Simulation summary

HISS gives Ta$_3$CrAl$_2$C$_2$ (P3m1) (+3% biaxial strain in the (0001) plane, other dimensions held) a D(E) averaged from about 0.2 eV below to about 0.2 eV above E$_F$ of 0.241 states/eV per atom, an energy relative to the unstrained structure of 28.91 meV atom⁻¹ and a mean in-plane stress σ$_∥$ (positive = tensile) of 10.34 GPa.
LDA gives IrRh6Zn (P4/mmm) (remark: doubtful: the average over energy may be far from the value at the Fermi level itself, and can even change the other way) a D(E) averaged from about 0.2 eV below to about 0.2 eV above E$_F$ of 0.988 states/eV per atom.
LDA predicts that Mo$_5$Re (C2/m) has a D(E) averaged from about 0.2 eV below to about 0.2 eV above E$_F$ of 0.795 states/eV per atom.
MS-PBEl predicts that Eu$_2$InBi$_5$ (I4/mmm) (remark: not the ground state) has a D(E) averaged from about 0.2 eV below to about 0.2 eV above E$_F$ of 0.760 states/eV per atom, a spin polarisation in the vicinity of the Fermi level of 34.79 % and a largest single-site spin moment (m$_{max}$) of 6.559 Bohr magnetons.
HSE06+D3(BJ) predicts that 1T-NbS$_2$ (at 1 GPa) has a D(E) averaged from about 0.2 eV below to about 0.2 eV above E$_F$ of 0.417 states/eV per atom and an average Fermi velocity of 6.113 10⁵ m/s.
HSE06 gives Ti$_3$Mo$_5$ (Imm2) a D(E) averaged from about 0.2 eV below to about 0.2 eV above E$_F$ of 0.822 states/eV per atom.
HSE03 gives Zr2TeSe (P-6m2) a D(E) averaged from about 0.2 eV below to about 0.2 eV above E$_F$ of 0.299 states/eV per atom and an average Fermi velocity of 4.038 10⁵ m/s.
WC gives cubic perovskite BaBiO$_3$ a D(E) averaged from about 0.2 eV below to about 0.2 eV above E$_F$ of 0.169 states/eV per atom.
MS-PBEl gives Ba2ScAuS6 (Fm-3m) a D(E) averaged from about 0.2 eV below to about 0.2 eV above E$_F$ of 0.477 states/eV per atom.
rev-vdW-DF2 predicts that sudovikovite (PtSe$_2$) (+0.75% biaxial strain in the (0001) plane) has a D(E) averaged from about 0.2 eV below to about 0.2 eV above E$_F$ of 0.282 states/eV per atom, an average Fermi velocity of 4.475 10⁵ m/s, an energy relative to the unstrained structure of 1.261 meV atom⁻¹ and a mean in-plane stress σ$_∥$ (positive = tensile) of 1.297 GPa.
PBEsol predicts that Mn$_2$Sb$_3$ (R-3c) has a D(E) averaged from about 0.2 eV below to about 0.2 eV above E$_F$ of 0.731 states/eV per atom, a spin polarisation in the vicinity of the Fermi level of -28.67 % and a largest single-site spin moment (m$_{max}$) of 1.774 Bohr magnetons.
PBEsol predicts that FePd$_3$Au (Cmcm) (on the lattice of FePd3Cu) has a D(E) averaged from about 0.2 eV below to about 0.2 eV above E$_F$ of 0.624 states/eV per atom, a spin polarisation in the vicinity of the Fermi level of -53.21 % and a largest single-site spin moment (m$_{max}$) of 3.208 Bohr magnetons.